Calculations on a Ga atom (bonded to 4 O; 3.85 Å from the defect) at an O vacancy (charge 0; the missing O was bonded to 2 Ga and 1 Zn; nearest metals Ga at 1.6 Å, Ga at 1.7 Å, Zn at 2.6 Å, Ga at 3.3 Å and Zn at 3.5 Å) in InGaZnO4 (amorphous, low density, 5.24 g/cm³) with HSE06 on r2SCAN geometries (remark: such values missed their lab check; a learned potential made the glass) yield a ⁷¹Ga quadrupole coupling C_Q (eQV_zz/h) of 14.2 MHz. Calculations on a Ga atom (bonded to 4 O; 3.04 Å from the defect) at an O vacancy (charge +2; the missing O was bonded to 3 Ga; nearest metals Ga at 2.3 Å, Ga at 2.4 Å, Ga at 2.7 Å, Ga at 3.0 Å and Ga at 3.3 Å) in am-Ga2O3 with LAK on r2SCAN geometries (remark: such values missed their lab check; a learned potential made the glass) yield a ⁷¹Ga quadrupole coupling C_Q (eQV_zz/h) of 29.1 MHz.